PBEsol + Landauer transport run on chlorine incorporated on the silicon sublattice at the [11̄0]-axis (112) symmetric tilt grain boundary of C11b-phase MoSi₂, areal solute density 2.44 atoms/nm² (remark: the same calculation in r2SCAN missed its lab check on pure metals' clean boundaries; may not be converged; sensitive to the cell, as the crystal has few channels) finished: impurity-induced excess boundary resistance (resistance × area) = 0.5 fΩ m², areal resistance = 14.2 fΩ m², mean electron reflection probability = 67.2 %, G/A (Landauer) = 0.04739 ×10¹⁵ S/m²
transition-state theory on r²SCAN+rVV10 run on bare (111) face of platinum, reaction Ru(tmm)(CO)3 → Ru(tmm)(CO)2* + CO* (Ru(tmm)(CO)3 = tricarbonyl(trimethylenemethane)ruthenium) at a full inhibitor layer of butanethiol (bound by BuSH → C4H9S* + ½ H2; 5.4 per nm²), less one molecule per cell,, in-plane cell area 1.67 nm², pressure of the gas 10 Pa (remark: not checked against measurements; a higher saddle may lie on the way; from a constrained structure, not a true saddle; with estimated vibrations) finished: log10 of the frequency factor for reaction of the adsorbed molecule in s⁻¹ at 250 °C = 11.8, log10[k(250 °C)/s⁻¹] for the adsorbed precursor state reacting = 6.7
rev-vdW-DF2//r²SCAN+rVV10 run on non-crystalline Al₂O₃ with 7.2 surface OH groups per square nanometer, reaction SiH3(nBu) → SiH2(nBu)* + H* (SiH3(nBu) = butylsilane), supercell area of 1.11 nm² (remark: r2SCAN+rVV10 missed its lab check on barriers; one patch of a glass that a learned potential made; the slab has a lower form) finished: ΔE_TS (vs. separated reactants) = 0.27 eV
ωB97X-D3(BJ) run on gaseous HfH(vinyl)3⁺, doublet, rearranged, cation of: hydridotrivinylhafnium finished: net Hirshfeld charge on the Hf atom = 0.79 e, Hirshfeld spin density on Hf = 0.44
RPBE//rev-vdW-DF2 run on an adlayer of (CH3)3CN on W(110), 1.14 nm² cell (remark: not checked against measurements; the surface itself rearranges; a forced packing, past saturation) finished: adsorbate formation energy, averaged over all adsorbates at 4.4/nm², with respect to CH₄(g), NH₃(g) and H₂(g) = 4.06 eV
r²SCAN on PBEsol geometries run on WSi2 (I4/mmm), randomly placed W vacancies, 12.2 per 100 lattice sites, or 37% of the W sites (remark: many defects may have changed form on relaxing; a cell changed shape, which a film might not allow) finished: rough proportion of the projected density of states (PDOS) at the Fermi energy due to tungsten = 60 %, rough proportion of the projected density of states (PDOS) at the Fermi energy due to silicon = 40 %
HSE06 ΔSCF on r²SCAN+rVV10 geometries run on hydroxylated (111)-oriented MgO slab with 13.1 bridged OH groups per nm², C atom (in C2H5S, which has no bond to the surface; bonded to 2 H, C and S) of the adsorbed product of the step OH* + EtSH → SEt* + H2O, θ = 1.09 nm⁻² (remark: not checked against measurements; the product may have lower forms) finished: core-level C 1s binding-energy shift (relative to C bonded to 2 H, C and S in gaseous EtSH) = -3.31 eV
rev-vdW-DF2//r²SCAN+rVV10 run on bare Mo(110), reaction [O]* + MoO2Cl2 → Cl* + [O]MoO2Cl* at a full inhibitor layer of pivalic acid (bound by tBuCOOH → C5H9O* + O* + ½ H2; 2.6 per nm²), 1.54 nm² cell (remark: not checked against measurements; the top may be a constrained point on the way into the layer) finished: ΔE_TS (vs. separated reactants) = -0.11 eV
harmonic transition-state theory on optB88-vdW//rev-vdW-DF2 run on dissociation of adsorbed CHOH into adsorbed HCO and H on the Al/Ni-terminated NiAl(110) surface (remark: the same calculation in rev-vdW-DF2 missed its lab check on barriers) finished: lg(k_fwd/s⁻¹) at 200 °C = 8.0, lg(k_fwd/s⁻¹) at 300 °C = 8.9, lg(k_fwd/s⁻¹) at 400 °C = 9.5, log10(k_rev/s⁻¹) at 300 °C, per site at unit coverages = 2.9
r²SCAN+rVV10 on rev-vdW-DF2 geometries run on bare Cu(111), ordered monolayer of the alcohol C4H10O (R-OH → RO* + ½ H2, R = butyl) (remark: this kind of calculation missed its lab check) finished: most stable coverage by energy per molecule (among 3.64, 4.55 and 5.21) = 3.64 molecules/nm²
HSE06 run on diamond cubic Si (Fd-3m), vacancy of Si next to interstitial O, in its lowest form at each charge finished: formation energy change ΔE_form at the VBM for defect charge -1 and a -1.5% hydrostatic change in cell volume = -117 meV, formation energy change ΔE_form at the VBM for defect charge -1 and a +1.5% hydrostatic change in cell volume = 100 meV, strain-induced change in formation energy of the defect in charge state -1 with the Fermi level at the valence band maximum, most favourable orientation, (001) biaxial strain of +2% = -174 meV, formation enthalpy change of the defect in charge state -1 with uniaxial loading along [110] to -1% strain, preferred orientation, Fermi energy at the valence-band edge = -246 meV, formation enthalpy change of the defect in charge state -1 with uniaxial loading along [110] to +1% strain, preferred orientation, Fermi energy at the valence-band edge = -38 meV
r²SCAN+rVV10 run on Au adatom on Au(111), 1.5% biaxial compression (remark: this method missed its lab check on metal adatoms) finished: E_ads (vs. isolated atom, negative = bound) = -2.866 eV
HSE06 ΔSCF on r²SCAN geometries run on amorphous In-Ga-Zn oxide (In:Ga:Zn = 1:4:1), Ga atom (neighbours O at 1.93, 1.95, 1.98 and 2.02 Å; H at 1.56 Å; nearest metal Ga at 3.01 Å; 1.56 Å from the defect) at interstitial H (charge -1; as H on metal; nearest metals Ga at 1.6 Å, Zn at 2.5 Å, Ga at 2.7 Å, In at 2.9 Å and In at 3.3 Å) (remark: not checked against measurements; a learned potential made the glass; usually not the lowest form at this charge; without the cell's charged background, about 0.2 eV higher per unit of positive charge) finished: Ga 2p core-level binding energy shift relative to the Ga average in the defect-free film = -0.37 eV
PBEsol + dilute-defect thermodynamics run on Ti₅Si₃ (P6₃/mcm, hexagonal), silicon self-interstitial, in an interstitial hole (non-split), lowest formation energy among the sites found (remark: not checked against measurements) finished: apparent activation energy of defect formation at 300 °C in the perfectly stoichiometric compound = 1.45 eV, apparent defect formation energy at 300 °C, 0.2 at.% excess Si = 0.00 eV, apparent defect formation energy at 300 °C, 0.2 at.% excess Ti = 2.35 eV
r²SCAN+rVV10 run on H-covered AlN(0001), neutral Ga atom on Al's site, H on three top atoms in four, 1.00 nm² cell (remark: charges from the smooth valence density) finished: Bader charge of the Ga atom (in the top atomic layer (a covered site)) = 1.41 e, Bader charge of the Ga atom (in the top atomic layer (a threefold site)) = 1.55 e, Bader charge of the Ga atom (in the third atomic layer) = 1.60 e, Bader charge of the Ga atom (in the fifth atomic layer) = 1.60 e
PBEsol run on cubic GaP, interstitial zinc, q = +2 finished: direction-independent on-site spring constant k of zinc = 5.6 eV/Å²